Formula	Symmetry	Method	Enthalpy of formation [eV/atom]
Al6As5P	Cm	PBE	-0.51